A neutral Se vacancy (next to 3 Hf) in HfTaS2Se2 [P3m1] (24-atom cell) was studied in optB88-vdW, where its electronic DOS in a window of about ±0.4 eV centered on the Fermi energy equals 0.510 states/eV per atom.

Within LDA (VWN), rock-salt ZrN [Fm-3m] is found to have an electronic DOS in a window of about ±0.4 eV centered on the Fermi energy of 0.323 states/eV per atom.